Simulation summary

Q: What does PBEsol give for the (100) surface of MgCuZn2Se4 (I-42m) (5.6 Å film)?
A: The surface energy is 0.91 J/m².

Q: What does r²SCAN+SOC give for the Ag1 Pd3 Te1 (0 1 0) surface (P2_1/m, #11) (7.1 Å thick film) (remark: doubtful: it includes the strain energy of another functional's geometry)?
A: The surface energy is 0.87 J/m².

Task: estimate the PBEsol result for the Ag2 In1 Y1 (1 1 0) surface (Fm-3m, #225) (4.9 Å thick film).
Answer: surface energy 1.12 J/m²

Task: estimate the PBEsol result for the Cl2 H2 Mg1 O1 (0 0 1) surface (Pnma, #62) (11.3 Å thick film).
Answer: surface energy 0.86 J/m²

Task: estimate the SevenNet-0 (machine-learned potential) result for the Co1 In1 Rh1 Sc1 (1 1 0) surface (F-43m, #216) (11.0 Å thick film).
Answer: surface energy 1.41 J/m²

Task: estimate the PBEsol result for the (11-20) surface of SrCaAu2Ga2 (P-3m1) (6.8 Å film).
Answer: surface energy 1.06 J/m²

Q: What does r2SCAN give for the (110) surface of Hf4C3N (P4/mmm) (6.9 Å film)?
A: The surface energy is 1.84 J/m².

Q: What does PBEsol give for the Cr1 Mo1 V2 (1 1 0) surface (Fm-3m, #225) (8.4 Å thick film)?
A: The surface energy is 3.03 J/m².